{"compound": "rock-salt ZnO co-doped with 4.17 at.% Na and 4.17 at.% Y (cation basis)", "system": "relaxed lattice parameters and positions (zero stress), one Zn44Na2Y2O48 SQS, no configurational averaging", "method": "LDA", "remark": "the same calculation in r2SCAN+rVV10 missed its lab check", "energy relative to the wurtzite phase [meV per formula unit]": 155.6}
{"compound": "zinc blende ZnO:S with S on 2.08% of anion sites", "system": "fully relaxed Zn48O47S supercell", "method": "PBEsol", "remark": "not checked against measurements", "energy relative to the wurtzite phase [meV per formula unit]": 12.9}